Calculated properties

At the band alignment in G0W0 (on r2SCAN's bands) level, the (110) surface of Sr3WN4 (space group Pmn21) (remark: about 0.5 eV more on a face of like energy) shows an ionisation energy of the most stable surface (G₀W₀) of 3.17 eV and a G0W0 electron affinity of -0.17 eV.
At the r2SCAN level, Ag16Ba2Li (space group R3m) shows a net magnetization of 0.0 μB/atom.
At the r2SCAN level, Au3Cu4PbO12 (space group Im-3) shows a calculated band gap of 0.0 eV.
At the PBEsol level, Rh4Sr3 (space group Immm) shows a formation energy from the elements of 0.0 eV/atom.
At the r2SCAN level, Bi3Cu4Ni4Sb (space group Fm-3m) shows a net magnetization of 0.0 μB/atom.
In the lab, MgSiO3 (P21/c) shows a density of 3.19 g/cm³ (clinoenstatite, specific gravity). At the r2SCAN level, clinoenstatite (MgSiO3) (space group P21/c) shows a D_calc of 3.21 g/cc, an E_hull (compound itself excluded from the hull) of -7 meV per atom and an atomization energy per atom of 6.05 eV/atom.
According to r2SCAN, In2Pt3Hf3Sb (space group Imm2) has an incompressibility of 145 GPa.
According to r2SCAN, the Nb7HfK8O24 (11-20) surface (space group R3m) has a specific surface energy of 1.0 J m⁻².
At the HSE06 level, BiLaO4 (space group P2_1/c) shows a calculated band gap of 2.2 eV.
At the HSE06 level, AlGaBeO4 (space group Pnma) shows a calculated band gap of 6.5 eV.
According to r2SCAN+rVV10, against HSE06's band edges, an interstitial H atom (H_i) in SnI2 (space group P-3m1) has a defect donor level below the conduction band edge of 1.34 eV, an acceptor level above the VBM of 0.99 eV and a deepest defect level measured from the nearest band edge of 0.99 eV.
According to r2SCAN, Ga2Si2O7 (space group Fdd2) has an average volume per atom of 11 Å3/atom.
At the r2SCAN level, BeZnS2 (space group R3m) shows a formation energy from the elements of -1.1 eV/atom.
According to r2SCAN, Pd5Mg2Te (space group Pbam) has a D_calc of 9.07 g/cc, an E_hull (compound itself excluded from the hull) of 16 meV per atom, an atomization energy per atom of 3.83 eV/atom and a total density of states (TDOS) at E_F of 0.44 per eV per atom.
According to r2SCAN, IrSr2NaO6 (space group P2_1/c) has an incompressibility of 86 GPa.
At the r2SCAN level, SrHf2(CN2)5 (space group Pmmm) shows a D_calc of 3.89 g/cc, an E_hull (compound itself excluded from the hull) of 67 meV per atom and an atomization energy per atom of 6.24 eV/atom.